Simulation summary

formula; space group; case; theory; remark; result
KAgPtCl6; R3; element: Ag, temperature: 600, vacancies: 0; PET-MAD corrected by r2SCAN+rVV10, by classical dynamics; an upper limit; "log Ag tracer diffusivity (or upper bound) in the defect-free crystal at 600 K -7.82 log₁₀ of cm²/s; base-10 logarithm of the silver ion conductivity (or its upper limit) in the pristine crystal at 600 K from molecular dynamics using a DFT-corrected interatomic potential -3.69 S/cm"
KLu2AgS4; R3m; element: Ag, temperature: 600, vacancies: 0; PET-MAD corrected by r2SCAN, by classical dynamics; -; "log Ag tracer diffusivity (or upper bound) in the defect-free crystal at 600 K -4.64 log₁₀ of cm²/s; base-10 logarithm of the silver ion conductivity (or its upper limit) in the pristine crystal at 600 K from molecular dynamics using a DFT-corrected interatomic potential -0.22 S/cm; E_a for Ag diffusion (perfect lattice, DFT-corrected MLIP-MD) 0.14 eV"
KAgCl3; R-3c; -; PET-MAD corrected by r2SCAN+rVV10, by classical dynamics; an upper limit; log Ag tracer diffusivity (or upper bound) in the defect-free crystal at 600 K -8.31 log₁₀ of cm²/s